Computed values

ordered Hf<sub>1.5</sub>Zr<sub>0.5</sub>In (P-3m1) by DFT (PBEsol) -> volume 21.1 Å³/atom